Computed values

We ran DFT (PBEsol) on Ga2O3 (space group No. 63) (cell parameters taken from Al2O3) and found that its conduction-band effective mass is 0.25 m_0. In the lab, unstrained Ga2O3 (β, C2/m) shows an electron mass of 0.28 m_e (single crystal, approximate). When ordered Mg0.5Cd0.25Zn0.25Te (space group No. 121) is calculated with DFT (PBEsol), the mh* (harmonic average over directions) is 0.310 m_0 and the energy per atom referenced to the P-4m2 atomic arrangement is -4.261 meV per atom. We ran PET-MAD-S 1.6 (machine-learned potential) on TaRuCu3Pt (space group No. 9) and found that its V/N is 13 A^3/atom. We ran DFT-LDA on ZrTiSnSe6 (space group No. 156) and found that its electronic density of states near the Fermi level (within about 0.2 eV) is 0.177 states/eV per atom. We ran HSE06+D3 on Sb2Se2Te (space group No. 166) and found that its calculated band-gap energy is 0.8 eV. When Mn3FePt2Ni6 (space group No. 25) is calculated with MACE-MPA-0 (machine-learned potential) (remark: without LO-TO splitting), the maximum zone-center phonon frequency (no LO-TO splitting) is 254 cm-1. We ran PBEsol+SOC on EuAuBi (space group P63/mmc) (on the lattice of EuCuBi) and found that its largest local spin magnetic moment μ_spin is 6.543 μ_B and its maximum absolute local orbital moment is 0.301 μ_B. When PtSi (space group No. 194) is calculated with HSE06 hybrid DFT, the electronic density of states near the Fermi level (within about 0.2 eV) is 0.266 states/eV per atom and the avg. Fermi velocity vF is 12.03 10⁵ m/s. We ran r2SCAN+D3(BJ) on HgGaCl4 (space group No. 2) (under 2 GPa) and found that its calculated band-gap energy is 3.1 eV. We ran HSE06 hybrid DFT on Al5GaN5As (space group No. 1) ((001) plane strained biaxially by -1.2%) and found that its length of lattice vector a is 4.554 Å, its b is 5.525 Å, its unit-cell edge length c is 6.534 Å, its theoretical density is 4.048 g/cm3, its average nearest-neighbor distance is 1.932 Å and its smallest first-neighbour distance of nitrogen is 1.878 Å. We ran mBEEF on Sn3ZnSe4 (space group R-3m) and found that its electronic density of states near the Fermi level (within about 0.2 eV) is 0.063 states/eV per atom. We ran r2SCAN meta-GGA on Cu2Se (space group No. 164) and found that its electronic density of states near the Fermi level (within about 0.2 eV) is 0.415 states/eV per atom, its elastic tensor component C11 is 139.1 GPa, its elastic tensor component C12 is 80.08 GPa, its elastic tensor component C13 is 68.18 GPa, its elastic tensor component C33 is 111.0 GPa and its elastic tensor component C44 is 2.78 GPa. When Nb2W5 (space group No. 166) ((11-20) plane strained biaxially by +2%) is calculated with DFT (PBEsol), the electronic density of states near the Fermi level (within about 0.2 eV) is 0.419 states/eV per atom, the E_strained − E_unstrained is 17.07 meV per atom and the mean in-plane stress σ∥ (positive = tensile) is 8.400 GPa. When CdSnS (space group No. 156) (biaxially strained by +2.4% in the (0001) plane, cell otherwise fixed) is calculated with mTASK, the electronic density of states near the Fermi level (within about 0.2 eV) is 0.260 states/eV per atom and the avg. Fermi velocity vF is 6.949 10⁵ m/s. When ordered Y3Sc0.5In0.5N4 (space group No. 10) (uniaxial [100] strain of -1.6%) is calculated with GW (G0W0 from PBEsol), the calculated band-gap energy is 1.1 eV. When FePtCuNi2 (space group No. 6) (Pm ordering, 47% unlike pairs) is calculated with r2SCAN meta-GGA, the magnetization M is 0.9 μB per atom. We ran PET-OMAD-S (machine-learned potential) on LiCd2ScTe4 (space group No. 121) and found that its elastic tensor component C44 is 9.14 GPa, its Hill-averaged Poisson ratio is 0.384, its longitudinal sound velocity vl (polycrystalline) is 2.907 km s⁻¹, its speed of sound (shear waves, polycrystal) is 1.262 km s⁻¹ and its Debye temperature (elastic) is 131.9 K. We ran DFT (PBEsol) on YScTi4Co2 (space group Pm) (at 10 GPa) and found that its electronic density of states near the Fermi level (within about 0.2 eV) is 1.149 states/eV per atom. When ordered BeGe0.5Si0.5Bi2 (space group No. 82) is calculated with r2SCAN meta-GGA, the theoretical density is 7.167 g/cm3, the average nearest-neighbor distance is 2.571 Å, the length of lattice vector a is 6.033 Å, the unit-cell edge length c is 12.16 Å and the mean bond length between the Bi site and its 4 nearest neighbours is 2.623 Å. When Au6In5 (space group No. 12) (-4.5% uniaxial deformation along [100], cell otherwise fixed) is calculated with HSE06 hybrid DFT, the calculated band-gap energy is 0.0 eV. We ran PBEsol+U on BaMn2F6 (space group No. 162) (cell parameters taken from PbMn2F6) and found that its largest local spin magnetic moment μ_spin is 4.659 μ_B. We ran DFT (PBEsol) on InS (space group No. 58) (shear strain of +1.12% between the [010] and [100] directions) and found that its absorption edge at α = 10 μm⁻¹ is 1.772 eV, its reflectance (589 nm) is 36.09 %, its index of refraction at 589 nm is 3.915, its Im(ñ) at 589 nm is 0.587, its index of refraction at 193 nm is 1.754 and its Im(ñ) at 193 nm is 2.203. We ran DFT-LDA on BaPbCl4 (space group P4/mmm) and found that its V/N is 28 A^3/atom. When Ge8H19AlCl2N2 (space group No. 4) is calculated with DD-RSH-CAM+SOC, the calculated direct gap Eg,dir is 5.770 eV.